{"compound": "B2BeO5Sn", "space_group": "P2_1/c", "method": "r2SCAN", "volume per atom [Å³/atom]": 10.8}
{"compound": "O5P2", "space_group": "Fdd2", "method": "r2SCAN", "remark": "without LO-TO splitting", "highest optical phonon frequency at Γ [cm^-1]": 1362}
{"compound": "ZnBeS2 (zinc beryllium sulfide)", "space_group": "I-42d", "method": "HSE06", "calculated smallest valence-to-conduction band separation at the same k-point [eV]": 4.15}
{"compound": "NaLaGe4 (sodium lanthanum germanide)", "space_group": "P-3m1", "method": "r2SCAN", "total magnetic moment per atom [Bohr magnetons per atom]": 0.00}